{"formula": "loss of one H atom from adsorbed Ir(CH2CHCH2)3 to the Ir(111) surface, leaving Ir(CH2CHCH2)2(CH2CCH2)* and H*", "xc": "rev-vdW-DF2", "remark": "this method puts whole depositions too far uphill", "energy change of the surface reaction, each species adsorbed on its own [eV]": -2.92}
{"formula": "amorphous InGaZnO4 (cooled at 270 K/ps)", "case": "O atom (bonded to 2 In and 2 Ga; 3.72 Å from the defect) at interstitial H (charge -1; as a hydroxyl; nearest metals Ga at 2.5 Å, Zn at 2.6 Å, Zn at 2.7 Å, In at 2.7 Å and Zn at 2.8 Å)", "xc": "HSE06 on r2SCAN geometries", "remark": "such values missed their lab check; a learned potential made the glass; it may ionize in a larger cell; metals trap two of the electrons, and in HSE06 such forms are almost never as stable as charge +1; includes a lasting rearrangement of the glass", "¹⁷O NMR quadrupolar coupling parameter C_Q [MHz]": 4.42}
{"formula": "solid Mg(C2H12B2N)2(thf) (C2H12B2N has SMILES [BH3-][N+]([BH3-])(C)C)", "case": "molecular crystal, space group Cc, 2 formula units per primitive cell", "xc": "r2SCAN+rVV10//rev-vdW-DF2", "remark": "the same calculation in rev-vdW-DF2 missed its lab check on differences between like compounds", "ΔE_sub (static, no vibrations) [kJ mol⁻¹]": 118.5, "heat of sublimation at 298 K (approximated as static energy − 2RT) [kJ mol⁻¹]": 113.5}
{"formula": "tetragonal MoSi2", "sg": "I4/mmm", "case": "isolated 1.78 nm thick (101) slab, 18-atomic-layer slab, both surfaces Si-terminated, unrelaxed spacing of 0.99 Å to the subsurface Mo layer, T = 300 K, transport along [010]", "xc": "PBEsol + non-self-consistent spin-orbit coupling on rescaled r2SCAN geometries", "remark": "not checked against measurements", "ballistic conductance per unit width G/W [G₀/nm]": 8.13, "G_ballistic/A [×10¹⁵ S/m²]": 0.355, "ballistic conductance per unit area relative to bulk": 3.03, "electrical conductivity normalized to the bulk value for the same constant relaxation time": 2.07}
{"formula": "P42/nmc tetragonal Hf0.5Zr0.5O2, Mg on 6.25% of cation sites, compensating O vacancies on 3.12% of O sites", "case": "fully relaxed Hf15Zr15Mg2O62 supercell, one special quasi-random structure", "xc": "DFT (PBEsol)", "remark": "the same calculation in r2SCAN+rVV10 missed its lab check", "energy referenced to the polar Pca21 structure [meV per formula unit]": 3.0}
{"formula": "CH2NH adsorbed on Ni/Si-terminated NiSi(111)", "xc": "optB88-vdW//rev-vdW-DF2", "remark": "the same calculation in rev-vdW-DF2 missed its lab check", "adsorption energy ΔE_ads (exothermic negative) [eV]": -2.39, "E_f [CH4(g)/NH3(g)/H2(g) reference] [eV]": -0.05}
{"formula": "wurtzite AlN with Lu on 33.3% of the cation sites", "case": "(0001) film at 0% biaxial strain, one quasi-random Al32Lu16N48 cell", "xc": "r2SCAN meta-GGA", "remark": "the same calculation in r2SCAN+rVV10 missed its lab check", "electronic dielectric constant in the basal plane": 4.99, "ion-clamped dielectric constant parallel to c": 5.16}
{"formula": "C2H2* → 2 CH* step on Rh(111) bearing an adlayer of 3.0 CHC/nm²", "case": "slab cell with a surface area of 1.01 nm²", "xc": "optB88-vdW//rev-vdW-DF2", "remark": "the same calculation in rev-vdW-DF2 missed its lab check on clean surfaces' barriers", "energy barrier for the surface reaction from the adsorbed initial state [eV]": 0.92, "reverse barrier referenced to the products adsorbed separately [eV]": 1.37}
{"formula": "gas-phase reaction GaH2(iPr) → GaH2 + iPr", "xc": "ωB97M-V//PBE0-D3(BJ)", "remark": "not checked against measurements", "bond dissociation enthalpy (BDE) at 298 K [kJ mol⁻¹]": 275.0, "reaction Gibbs free energy at 298 K and 1 bar [kJ mol⁻¹]": 225, "reaction Gibbs free energy at 500 K and 1 bar [kJ mol⁻¹]": 191, "reaction Gibbs free energy at 700 K and 1 bar [kJ mol⁻¹]": 157}
{"formula": "gaseous SeO3⁺", "case": "doublet, cation of: selenium trioxide", "xc": "ωB97X-D3(BJ)", "harmonic frequency ω_1 (of 6 modes, lowest first) [cm⁻¹]": 232, "harmonic frequency ω_2 (of 6 modes, lowest first) [cm⁻¹]": 234, "harmonic frequency ω_3 (of 6 modes, lowest first) [cm⁻¹]": 304, "harmonic frequency ω_4 (of 6 modes, lowest first) [cm⁻¹]": 736, "harmonic frequency ω_5 (of 6 modes, lowest first) [cm⁻¹]": 1038, "harmonic frequency ω_6 (of 6 modes, lowest first) [cm⁻¹]": 1157}
{"formula": "Mg⁺ production in the gas phase through e⁻ + MgS → Mg⁺ + S + 2e⁻", "xc": "CCSD(T)//ωB97X-D3(BJ)", "remark": "not checked against measurements", "0 K thermochemical limit for the reaction [eV]": 9.72}
{"formula": "gaseous HfCl2Br2", "case": "name: dibromodichlorohafnium", "xc": "ωB97M-V without VV10//ωB97X-D3(BJ)", "remark": "not checked against measurements", "average static electronic dipole polarizability [Å³]": 16.2}